Computed values

According to r²SCAN+rVV10, I4/mcm Fe2B(101) on P21/c HfO2(10-1) has a shortest interatomic distance across the interface of 2.02 angstrom and an interfacial dipole shift of 0.44 eV.
According to r²SCAN+rVV10, the Pd4Se(100)/barium orthovanadate (01-12) interface has a shortest interatomic distance across the interface of 2.04 angstrom and an interfacial dipole shift of 1.55 eV.
At the r²SCAN+rVV10 level, the Co2MnSi(111)/erbium oxyselenide (0001) interface shows a shortest interatomic distance across the interface of 1.91 angstrom and an interfacial dipole shift of 1.10 eV.
At the r²SCAN+rVV10 level, P4/mcc NbTe4(110) on C2/c SrGa4O7(001) shows a shortest interatomic distance across the interface of 2.01 angstrom and an interfacial dipole shift of -0.94 eV.